- wurtzite AlN, point defect Tc<sub>Al</sub>, charge -1, spin 5/2, about C3v symmetry, nucleus: Al with 4 N at 1.84 to 1.90 Å, 3.15 Å from the atom with the most spin, mean of 3 alike: HSE06 e²qQ/h of ²⁷Al -2.66 MHz, asymmetry of the EFG tensor 0.63, Voronoi atomic spin population ρ 0.014 electrons, s-orbital spin population in the atom's PAW sphere 0.002 electrons, integrated p spin density inside the atomic PAW sphere 0.002 electrons, d-projected spin magnetization within the atom's PAW sphere 0.004 electrons
- alpha-Al<sub>2</sub>O<sub>3</sub> in #167, Si<sub>Al</sub>-Mg<sub>Al</sub> associate, charge +1, spin 1/2, about C1 symmetry, nucleus: Al with 6 O at 1.85 to 1.95 Å, 1.94 Å from the atom with the most spin: HSE06 e²qQ/h of ²⁷Al 4.28 MHz, asymmetry of the EFG tensor 0.51, Voronoi atomic spin population ρ -0.005 electrons, s-orbital spin population in the atom's PAW sphere -0.002 electrons, integrated p spin density inside the atomic PAW sphere -0.004 electrons, d-projected spin magnetization within the atom's PAW sphere -0.001 electrons